First-principles data

Q: What does DFT-HSE06 give for K3Y2USe6 in C2/m?
A: The calculated electronic band gap is 1.17 eV.